Calculated properties

Q: What does r2SCAN+D3(BJ)-ATM+SOC give for a neutral Sc vacancy in ScHfZr6 (Amm2) (32-atom cell, from the pure elements) (remark: doubtful: it includes the strain energy of another functional's geometry)?
A: The formation energy is 2.9 eV.

Q: What does DFT (PBEsol) give for Mn2ZrGe2 (I4/mmm)?
A: The net magnetic moment μ is 0.8 Bohr magnetons per atom.

Task: estimate the HSE06 hybrid DFT result for Pd substituting for Cr in L12 CrPt3 (Pm-3m) (25% Pd).
Answer: electronic density of states near the Fermi level (within about 0.4 eV) 0.718 states/eV per atom, spin polarization ratio near the Fermi energy 21.42 %, total magnetization of the cell 13.23 μ_B and highest spin moment of any atom 3.412 μ_B

Q: What does DFT (PBEsol) give for HfV3In2C2 (P3m1)?
A: The V/N is 14 Å^3/atom.

Task: estimate the HSE06 hybrid DFT result for Lu2Zr2O7 (C2/m).
Answer: computed energy gap 5.8 eV

Task: estimate the PET-OMAD-S (machine-learned potential) result for Ag at the Au position (AgAu) (site 2 of 5) in Au14ZnIn (P4/mmm) (1 in 28).
Answer: ΔE_sub -0.2 eV

Q: What does HISS give for ordered Ge2.5Si1.5C (Imm2)?
A: The electronic density of states near the Fermi level (within about 0.2 eV) is 0.036 states/eV per atom.

Task: estimate the HSE06 hybrid DFT result for the (100) surface of VNi3 (Pmmn) (6.1 Å film).
Answer: electronic density of states near the Fermi level (within about 0.2 eV) 0.312 states/eV per atom

Task: estimate the r2SCAN+D3(BJ)-ATM result for the PdAsO4 (110) surface (I41md) (9.2 Å film).
Answer: CBM depth below vacuum 7.3 eV

Task: estimate the rev-vdW-DF2 result for Sn2GeSSe5 (Cm).
Answer: K0 34 GPa

Q: What does r2SCAN meta-GGA give for the ScZr3In3 (0001) surface (P63/m) (7.3 Å film)?
A: The computed energy gap is 0.0 eV.

Q: What does HSEsol give for Sr3Ni4Sb4 (I-42m)?
A: The electronic density of states near the Fermi level (within about 0.4 eV) is 0.394 states/eV per atom.